First-principles data

GaAlBP$_3$ (Imm2) was studied in HSE06, where its calculated lowest direct band-gap energy E$_{dir}$ equals 1.553 eV.
Within HISS, ScNaSe$_2$ (R3m) is found to have a calculated lowest direct band-gap energy E$_{dir}$ of 3.385 eV.